Formula & Case & Functional & Remark & Result \\
\hline
O interstitial near the interface between Al2O3 and As-terminated In0.5Ga0.5As(001) & 2.9 Å into the amorphous Al2O3 from interface 1, the upper As-terminated (001) face of In0.5Ga0.5As against Al2O3, bonded to 3 Al at charge -2, Fermi level at the VBM of In0.5Ga0.5As, against O2 molecules & DFT-HSE06 & one site in one model; includes a wider rearrangement of the stack; the defect moves or rebonds away from this site; not converged with the cell's size; not checked against measurements & formation energy for a defect charge of -2 -2.36 eV \\
breaking of the Si-N bond by HF2⁻(aq) in SiN_x modeled as the cluster Si(OH)3-NH2 & 1 further explicit water, etchant at 1 mol/L, associative path & LC-ωPBE-D3(BJ)/SMD//B3LYP-D4 & this method missed its lab check; with so few waters the separated reactants lie too high, so the etchant seems too reactive & free energy of the product complex with respect to the isolated reactants at 25 °C -35.8 kJ mol⁻¹ \\
amorphous La2Si2O7 network & reaction Si-O + HF → Si-F + H-O of one molecule with one Si-O bond, at one 1.63 Å bond picked for a low transition state, with the attacked Si bonded to 4 O, and the leaving O to 1 Si and 2 La at angles of 94° and 133° to the bond & PBE0-D3(BJ) on r2SCAN+rVV10 geometries & a learned potential made the glass; the molecule splits at another bond first; the attacked bond doesn't fully break & calculated Eg (supercell, Γ, product state) 6.96 eV \\
anatase TiO2 co-doped with 1 Ga and 1 Sb on Ti sites per 16 formula units & lowest arrangement found, stress-free, space group Pm & r2SCAN+rVV10 & not checked against measurements & maximum atomic displacement of O relative to its ideal position 0.04 Å \\
4H-SiC & silicon-hydrogen pair (Si_C–H_i), on the hexagonal site of C, net spin 0 μB at charge +1 and 1 μB at charge 0, in a metastable form at charge +1 & HISS + one-dimensional multiphonon theory with HSE06 coupling & one charge is never the lowest (negative U); one vibration describes it poorly; from an extrapolated curve; such values missed their lab check badly, and real capture can be far faster & hole capture cross-section σp at 300 K via direct multiphonon emission, defect charge q = 0 before capture 1.9e-19 cm² \\
splitting of surface-bound SiH2Cl2 into surface-bound SiH2Cl and one chlorine adatom on the Si termination of C54-TiSi2(111) precovered with C6H6 at an areal density of 1.7 nm⁻² & 1.82 nm² cell & RPBE//rev-vdW-DF2 & the saddle has no imaginary mode on a rigid slab & reverse Ea relative to isolated adsorbed products 0.55 eV; ETS relative to the gas-phase reactant 0.49 eV \\
Ti solute at the Ir(111)∥BLG coincidence-lattice interface & one solute atom per 0.83 nm², matched at 13:16 surface cells, rotated by 13.9°, graphene strained by -0.5% and -0.5% & r2SCAN+rVV10 & the same calculation in r2SCAN missed its lab check; an idealized interface, with no sites tried inside the graphene & change in Griffith work of interfacial separation per solute atom (Rice-Wang, negative if embrittling), solute on the iridium fracture surface 0.00 eV; ΔW_sep per unit area, solute staying with the Ir slab on separation 0.00 J m-2 \\
cyclo[CH(O)CHCHCHCH] surface species on rhodium (100) & - & rev-vdW-DF2 & - & minimum adsorbate–surface O–Rh distance 2.09 Å; minimum adsorbate–surface C–Rh distance 2.12 Å; oxygen–carbon bond length in the adsorbate 1.44 Å; maximum C–C bond distance in the adsorbate 1.53 Å \\